First-principles data

1. ordered Si0.5Ge0.5 (Pmma): LAK volume per atom 22.1 Å3/atom
2. Ge2Sn4Se5Te (P3m1): MACE-MPA-0 (machine-learned potential) ΔE_f -0.34 eV atom⁻¹
3. In2Al4P3As3 (P3m1), under biaxial strain of +2% in the (0001) plane: DFT-HSE06 theoretical electronic band gap 1.54 eV
4. AgYSSe (R3m), with the lattice vectors of NaYSSe: HSE06+BSE binding energy of the first direct exciton 0.295 eV, n at 589 nm including e–h interaction 2.971
5. BaSr3Ni4Si4 (I4mm), at 1 GPa: DFT-r2SCAN volume per atom 23.6 Å3/atom
6. LuSbI6 (C2): TPSS (remark: doubtful: it includes the strain energy of another functional's geometry) ΔE_f -0.99 eV atom⁻¹
7. TaMo (Amm2): DFT-r2SCAN mass per unit volume 13.80 g/cm^3, ⟨d_NN⟩ 2.773 angstrom, lattice constant a 4.544 angstrom, b 6.464 angstrom, lattice constant c 9.076 angstrom, average nearest-neighbor distance at the 14-coordinate Ta site 2.973 angstrom
8. Mg6CuZn (I4/mmm): LAK volume per atom 19.5 Å3/atom